Computed values

Crystal	Case	Functional	Remark	Closest-contact distance between adsorbate H and surface Ta atoms not bonded to each other [angstrom]	Largest Δd(Si-Cl) on adsorption [angstrom]
SiMe3Cl adsorbed on θ-TaN(0001), with a full layer of NH in the places of the next N	coverage 1.12 per nm², intact	r2SCAN+rVV10	an idealized termination	3.42	0.012